At the PBEsol on HSE06 geometries level, a complex of a N atom occupying an O lattice site and an interstitial F atom in monoclinic hafnium(IV) oxide (No. 14) (charge -1, spin 1/2, on the O site with 3 Hf at a mean 2.08 Å, about C1 symmetry, nucleus: Hf with 7 O at 2.05 to 2.31 Å and 1 F at 2.20 Å, 4.19 Å from the atom with the most spin) (remark: this charge is never the stable one; the isotropic part lacks core polarization) shows an A$_{iso}$(¹⁷⁷Hf) of 6.53 MHz and a dipolar ¹⁷⁷Hf hyperfine coupling constant T (A∥ = a$_{iso}$ + 2T) of 1.00 MHz.

At the LAK on r2SCAN geometries level, an O atom (bonded to 1 In, 1 Ga and 1 Zn; to 2 In, 1 Ga and 1 Zn without the defect; 3.43 Å from the defect) at an O vacancy holding one H (charge -1; as H on metal; the missing O was bonded to 3 In; nearest metals In at 1.5 Å, In at 2.2 Å, Ga at 2.5 Å, In at 2.7 Å and In at 3.5 Å) in amorphous mixed oxide of indium, gallium and zinc in the atomic proportions 3:1:2 (remark: such values missed their lab check; a learned potential made the glass; it may ionize in a larger cell; metals trap two of the electrons, and in HSE06 such forms are almost never as stable as charge +1; includes a lasting rearrangement of the glass) shows a ¹⁷O quadrupole coupling constant (C_Q) of 5.08 MHz.

According to optB88-vdW//r2SCAN+rVV10, the reaction [C4H9O3P]H* + HfCp2Me2 → [C4H9O3P]Hf(C5H5)2Me* + CH4 (HfCp2Me2 = bis(cyclopentadienyl)dimethylhafnium) at a full inhibitor layer of butylphosphonic acid (bound by BuPO3H2 → PC4H10O3* + ½ H2; 5.4 per nm²), less one molecule per cell, on clean W(110) surface (supercell area of 1.48 nm²) (remark: not checked against measurements; the reference layer relaxed to a lower form) has a transition-state energy referenced to the reactants at infinite separation of 1.20 eV, a reaction energy from the separated reactants to the adsorbed products of 0.87 eV and a reaction energy including product desorption, relative to the separated reactants of 0.50 eV.

According to rev-vdW-DF2, surface decomposition of SiF$_3$I* to SiF$_3$* + I* on the Si termination of NbSi$_2$(10-12) (remark: not checked against measurements) has a reaction energy at infinite separation of the adsorbed species of -1.33 eV.

According to ωB97M-V//ωB97X-D3(BJ), the gas-phase ion-pair formation e⁻ + CoCp(CO)(NH3) → Co(CO)(NH3)⁺ + Cp⁻ + e⁻ (remark: not checked against measurements; a ground state's spin is unsure) has a 0 K thermochemical threshold energy of 6.80 eV.

At the RPBE//r2SCAN+rVV10 level, the etch step (*Si)2(*SiH)GeH + H2O2(g) → (*Si)(*SiH)GeH(OH) + *Si(OH) (H2O2 breaking the Ge-Si back bond; Ge in place of the reacting Si atom) on Si(100)-(2×1):H with one H on each dimer atom (cell area 1.18 nm²) (remark: not checked against measurements) shows a ΔE$_{ads}$ before reaction (negative if bound) of 0.15 eV and an energy of reaction, separated reactants to product of -2.61 eV.

According to rev-vdW-DF2//r2SCAN+rVV10, the etch step *AlF + *N + HF(g) + HF(g) → *AlF-F + *N-H + HF(g) (HF splitting its H-F bond over AlF and N, with a second HF as the proton's relay) on AlN(10-10) surface passivated with one fluorine atom on every top-layer aluminum and one hydrogen atom on every top-layer nitrogen (in-plane cell area of 0.93 nm²) (remark: not checked against measurements; a higher saddle may lie on the way; the saddle covers only a later part of the step) has an activation barrier relative to the adsorbed reactants of 1.60 eV and a ΔE‡ measured from the separated reactants of 0.66 eV.

At the r2SCAN + a Boltzmann size-effect model level, face-centered cubic metallic silver (Fuchs–Sondheimer p = 0, no grain-boundary scattering, averaged over orientations) shows a thin-film resistivity at 295 K and 5 nm thickness of 8.52 μΩ-cm, a thin-film resistivity at 295 K and 10 nm thickness of 5.45 μΩ-cm, a thin-film resistivity at 295 K and 20 nm thickness of 3.71 μΩ-cm and a thin-film resistivity at 295 K and 50 nm thickness of 2.54 μΩ-cm.